{"formula": "Nb3B4", "sg": "Immm", "case": "(010) surface, 8.2 Å film", "xc": "r2SCAN", "mean distance to the nearest neighbour [Å]": 2.040, "distance between the film's outermost nuclei [Å]": 6.605, "shortest distance between two atoms [Å]": 1.763}
{"formula": "Ga2ZnMn5", "sg": "I4/mmm, no. 139", "case": "(100)-oriented surface, thickness t = 9.4 Å", "xc": "PBEsol", "remark": "doubtful", "mean distance to the nearest neighbour [Å]": 2.508, "distance between the film's outermost nuclei [Å]": 7.901, "shortest distance between two atoms [Å]": 2.391}
{"formula": "Ti8Nb", "sg": "I4/mmm", "case": "(001) surface, 6.0 Å film", "xc": "r2SCAN", "mean distance to the nearest neighbour [Å]": 2.760, "distance between the film's outermost nuclei [Å]": 3.833, "shortest distance between two atoms [Å]": 2.728}
{"formula": "Co2YLa", "sg": "Amm2, no. 38", "case": "(010)-oriented surface, thickness t = 6.0 Å", "xc": "r2SCAN", "mean distance to the nearest neighbour [Å]": 2.421, "distance between the film's outermost nuclei [Å]": 4.765, "shortest distance between two atoms [Å]": 2.181}
{"formula": "Y2ScIn3Se6", "sg": "C2/m", "case": "(010) surface, 18.0 Å film", "xc": "HSE06", "mean distance to the nearest neighbour [Å]": 2.871, "distance between the film's outermost nuclei [Å]": 16.32, "shortest distance between two atoms [Å]": 2.713}
{"formula": "In4Rh2IrBa", "sg": "R-3m, no. 166", "case": "(10-10)-oriented surface, thickness t = 5.2 Å", "xc": "r2SCAN", "mean distance to the nearest neighbour [Å]": 2.731, "distance between the film's outermost nuclei [Å]": 5.872, "shortest distance between two atoms [Å]": 2.594}
{"formula": "germania (GeO2)", "sg": "Cc, no. 9", "case": "(010)-oriented surface, thickness t = 13.4 Å", "xc": "r2SCAN", "mean distance to the nearest neighbour [Å]": 1.733, "distance between the film's outermost nuclei [Å]": 10.70, "shortest distance between two atoms [Å]": 1.696}
{"formula": "CuSrSF", "sg": "P4/nmm, no. 129", "case": "(100)-oriented surface, thickness t = 13.6 Å", "xc": "HSE06", "mean distance to the nearest neighbour [Å]": 2.362, "distance between the film's outermost nuclei [Å]": 12.50, "shortest distance between two atoms [Å]": 2.237}
{"formula": "IrV5", "sg": "Cmmm, no. 65", "case": "(100)-oriented surface, thickness t = 8.5 Å", "xc": "r2SCAN", "mean distance to the nearest neighbour [Å]": 2.515, "distance between the film's outermost nuclei [Å]": 6.389, "shortest distance between two atoms [Å]": 2.463}
{"formula": "V3Mn2Al2", "sg": "R-3m", "case": "(10-11) surface, 3.5 Å film", "xc": "PBEsol", "mean distance to the nearest neighbour [Å]": 2.458, "distance between the film's outermost nuclei [Å]": 2.627, "shortest distance between two atoms [Å]": 2.278}
{"formula": "Mg2RhAu", "sg": "P4/mmm", "case": "(110) surface, 9.1 Å film", "xc": "r2SCAN", "mean distance to the nearest neighbour [Å]": 2.684, "distance between the film's outermost nuclei [Å]": 6.931, "shortest distance between two atoms [Å]": 2.599}
{"formula": "AgBaSb", "case": "(100)-oriented film, ~7 Å thick, indexed on the ordered crystal's axes, outermost Ag replaced by Au", "xc": "PBEsol", "mean distance to the nearest neighbour [Å]": 2.915, "height between the outermost atoms [Å]": 5.392, "distance from a replaced site to the nearest atom of the rest of the film [Å]": 2.689}
{"formula": "Sr2InNbO6", "sg": "P21/c", "case": "(010) surface, 11.5 Å film", "xc": "HSE06", "mean distance to the nearest neighbour [Å]": 2.060, "distance between the film's outermost nuclei [Å]": 10.70, "shortest distance between two atoms [Å]": 1.829}
{"formula": "LiNaTe", "sg": "Pnma, no. 62", "case": "(100)-oriented surface, thickness t = 11.4 Å", "xc": "HSE06", "mean distance to the nearest neighbour [Å]": 2.803, "distance between the film's outermost nuclei [Å]": 10.76, "shortest distance between two atoms [Å]": 2.572}
{"formula": "YTi2S4I", "sg": "P4/mmm", "case": "(101) surface, 4.1 Å film", "xc": "r2SCAN", "mean distance to the nearest neighbour [Å]": 2.414, "distance between the film's outermost nuclei [Å]": 2.580, "shortest distance between two atoms [Å]": 2.229}
{"formula": "AuY2Mg", "sg": "P4/mmm, no. 123", "case": "(110)-oriented surface, thickness t = 12.9 Å", "xc": "r2SCAN", "mean distance to the nearest neighbour [Å]": 3.070, "distance between the film's outermost nuclei [Å]": 10.46, "shortest distance between two atoms [Å]": 2.943}
{"formula": "Pd4RhY5", "sg": "P4/mmm, no. 123", "case": "(110)-oriented surface, thickness t = 4.9 Å", "xc": "r2SCAN", "mean distance to the nearest neighbour [Å]": 2.770, "distance between the film's outermost nuclei [Å]": 2.589, "shortest distance between two atoms [Å]": 2.717}
{"formula": "strontia (SrO)", "sg": "P63/mmc, no. 194", "case": "(10-11)-oriented surface, thickness t = 14.9 Å", "xc": "HSE06", "mean distance to the nearest neighbour [Å]": 2.400, "distance between the film's outermost nuclei [Å]": 13.60, "shortest distance between two atoms [Å]": 2.278}
{"formula": "Ru2Rh2NiAl5", "case": "(110) film, about 8 Å thick, with Cu for the outermost Ru", "xc": "PBEsol", "mean distance to the nearest neighbour [Å]": 2.509, "height between the outermost atoms [Å]": 6.429, "distance from a replaced site to the nearest atom of the rest of the film [Å]": 2.513}
{"formula": "AlCu3Ag4", "sg": "R3m, no. 160", "case": "(11-20)-oriented surface, thickness t = 5.6 Å", "xc": "r2SCAN", "mean distance to the nearest neighbour [Å]": 2.543, "distance between the film's outermost nuclei [Å]": 4.374, "shortest distance between two atoms [Å]": 2.411}
{"formula": "TaRu5Si4", "sg": "P4/mmm", "case": "(110) surface, 4.1 Å film", "xc": "r2SCAN", "mean distance to the nearest neighbour [Å]": 2.488, "distance between the film's outermost nuclei [Å]": 2.316, "shortest distance between two atoms [Å]": 2.449}
{"formula": "SrPt2Ge", "sg": "P63/mmc", "case": "(10-10) surface, 3.8 Å film", "xc": "r2SCAN", "mean distance to the nearest neighbour [Å]": 2.665, "distance between the film's outermost nuclei [Å]": 2.599, "shortest distance between two atoms [Å]": 2.548}
{"formula": "GaPt2Mg4Ge", "sg": "P-6m2, no. 187", "case": "(11-20)-oriented surface, thickness t = 10.9 Å", "xc": "r2SCAN", "mean distance to the nearest neighbour [Å]": 2.626, "distance between the film's outermost nuclei [Å]": 9.069, "shortest distance between two atoms [Å]": 2.397}
{"formula": "Ni5RhTi6", "sg": "C2/m, no. 12", "case": "(100)-oriented surface, thickness t = 19.1 Å", "xc": "PBEsol", "mean distance to the nearest neighbour [Å]": 2.493, "distance between the film's outermost nuclei [Å]": 17.15, "shortest distance between two atoms [Å]": 2.412}
{"formula": "Na2ThF6", "sg": "P321", "case": "(10-10) surface, 10.4 Å film", "xc": "HSE06", "mean distance to the nearest neighbour [Å]": 2.270, "distance between the film's outermost nuclei [Å]": 8.775, "shortest distance between two atoms [Å]": 2.214}
{"formula": "AgNaF2", "sg": "C2/m, no. 12", "case": "(100)-oriented surface, thickness t = 8.2 Å", "xc": "HSE06", "mean distance to the nearest neighbour [Å]": 2.093, "distance between the film's outermost nuclei [Å]": 6.464, "shortest distance between two atoms [Å]": 2.038}
{"formula": "Pd3Mo", "sg": "I4/mmm, no. 139", "case": "(100)-oriented surface, thickness t = 7.7 Å", "xc": "r2SCAN", "mean distance to the nearest neighbour [Å]": 2.621, "distance between the film's outermost nuclei [Å]": 5.843, "shortest distance between two atoms [Å]": 2.582}
{"formula": "InScLa2O6", "sg": "P21/c, no. 14", "case": "(010)-oriented surface, thickness t = 11.3 Å", "xc": "PBEsol", "mean distance to the nearest neighbour [Å]": 2.137, "distance between the film's outermost nuclei [Å]": 10.19, "shortest distance between two atoms [Å]": 1.967}
{"formula": "Pt2AgB", "sg": "R3m", "case": "(11-20) surface, 9.1 Å film", "xc": "r2SCAN", "mean distance to the nearest neighbour [Å]": 2.249, "distance between the film's outermost nuclei [Å]": 8.000, "shortest distance between two atoms [Å]": 1.975}
{"formula": "ErS", "sg": "Fm-3m", "case": "(001) surface, 10.9 Å film", "xc": "PBEsol", "remark": "not the ground state", "mean distance to the nearest neighbour [Å]": 2.680, "distance between the film's outermost nuclei [Å]": 8.398, "shortest distance between two atoms [Å]": 2.632}
{"formula": "PtGdSi", "sg": "I41md, no. 109", "case": "(110)-oriented surface, thickness t = 11.6 Å", "xc": "PBEsol", "mean distance to the nearest neighbour [Å]": 2.552, "distance between the film's outermost nuclei [Å]": 10.07, "shortest distance between two atoms [Å]": 2.324}
{"formula": "Sc4GeS3", "case": "(100) film, about 8 Å thick, with Ce for the outermost Sc", "xc": "PBEsol", "mean distance to the nearest neighbour [Å]": 2.620, "height between the outermost atoms [Å]": 7.593, "distance from a replaced site to the nearest atom of the rest of the film [Å]": 2.613}